{"compound": "Fe1 Hf1 S2", "space_group": "P-31m", "method": "AM05", "remark": "not the ground state; doubtful: it includes the strain energy of another functional's geometry", "E_mix (ref. HfS and FeS, both P63/mmc) [meV/atom]": 104.8}
{"compound": "Fe5 Hf1 S6", "space_group": "P-31m", "method": "r²SCAN", "remark": "not the ground state; doubtful: the cell and its end members may not have kept one structure", "E_mix (ref. HfS and FeS, both P63/mmc) [meV/atom]": -159.9}